DFT results

crystal, system, theory, remark, initial-state O 1s core-level shift (CLS) from the mean O binding energy in the defect-free film [eV], initial-state ΔBE(O 1s) vs. the same atom without the defect [eV]
amorphous InGaZnO4, "O atom (bonded to 3 Ga and 1 Zn; 3.68 Å from the defect) at an O vacancy holding two H (charge 0; as two H on metals; the missing O was bonded to 2 In, 1 Ga and 1 Zn; nearest metals Ga at 2.1 Å, In at 2.2 Å, Zn at 2.3 Å, In at 2.5 Å and Zn at 3.2 Å)", DFT (r2SCAN), not checked against measurements; a learned potential made the glass; with the core hole its sign may differ, 0.59, 0.00